the first transition state in the aqueous cleavage of the Si-C bond of SiF3-C6H5 (a cluster model of a low-k film, as made or after a plasma) by HF (3 further explicit waters, etchant at 1 mol/L, associative path; at this point: Si-F forms and H transfer) was studied in ωB97M-V/SMD//B3LYP-D4, where its WBI of the Si–C bond to the leaving group equals 0.78, its IAO atomic charge at the Si centre equals 1.98 e, its leaving-carbon IAO charge equals -0.46 e and its WBI of the forming Si–F bond equals 0.16.